Computed values

Q: What does r2SCAN+rVV10 give for WS₂ (5 ML, AbA BcB AbA CaC AcA stacking) (stacking listed bottom to top, anions in uppercase) (remark: not checked against measurements)?
A: The CBM at 0.53 of Γ→K vs. vacuum (top surface) is -4.035 eV, the layer-projected weight of the conduction band minimum (CBM) on layer 1 from the bottom is 2 %, the layer-projected weight of the conduction band minimum (CBM) on layer 2 from the bottom is 8 %, the layer-projected weight of the conduction band minimum (CBM) on layer 3 from the bottom is 23 %, the layer-projected weight of the conduction band minimum (CBM) on layer 4 from the bottom is 43 % and the layer-projected weight of the conduction band minimum (CBM) on layer 5 from the bottom is 24 %.

Task: estimate the HSE06 on r2SCAN+rVV10 geometries result for 5L-MoS₂ in the AbA/CaC/AcA/CaC/AbA stacking configuration (stacking listed bottom to top, anions in uppercase) (remark: not checked against measurements).
Answer: E_CBM(K) − E_vac (top side) -4.269 eV, layer-projected weight of the conduction band minimum (CBM) on layer 1 from the bottom 0.00 %, layer-projected weight of the conduction band minimum (CBM) on layer 2 from the bottom 33 %, layer-projected weight of the conduction band minimum (CBM) on layer 3 from the bottom 33 %, layer-projected weight of the conduction band minimum (CBM) on layer 4 from the bottom 33 % and layer-projected weight of the conduction band minimum (CBM) on layer 5 from the bottom 0.00 %

Q: What does r2SCAN+rVV10 give for a 5-layer stack of BN in Ab Ba Ac Ba Ab stacking (stacking listed bottom to top, anions in uppercase) (remark: not checked against measurements)?
A: The CBM energy at the M point referenced to the top-surface vacuum level is -1.189 eV, the layer-projected weight of the conduction band minimum (CBM) on layer 1 from the bottom is 6 %, the layer-projected weight of the conduction band minimum (CBM) on layer 2 from the bottom is 21 %, the layer-projected weight of the conduction band minimum (CBM) on layer 3 from the bottom is 48 %, the layer-projected weight of the conduction band minimum (CBM) on layer 4 from the bottom is 21 % and the layer-projected weight of the conduction band minimum (CBM) on layer 5 from the bottom is 6 %.

Q: What does HSE06 on r2SCAN+rVV10 geometries give for a van der Waals stack of 5 WSe₂ sheets in the order AbA, BcB, AbA, BaB, AbA (stacking listed bottom to top, anions in uppercase) (remark: not checked against measurements)?
A: The CBM at 0.53 of Γ→K vs. vacuum (top surface) is -3.611 eV, the layer-projected weight of the conduction band minimum (CBM) on layer 1 from the bottom is 4 %, the layer-projected weight of the conduction band minimum (CBM) on layer 2 from the bottom is 13 %, the layer-projected weight of the conduction band minimum (CBM) on layer 3 from the bottom is 33 %, the layer-projected weight of the conduction band minimum (CBM) on layer 4 from the bottom is 36 % and the layer-projected weight of the conduction band minimum (CBM) on layer 5 from the bottom is 14 %.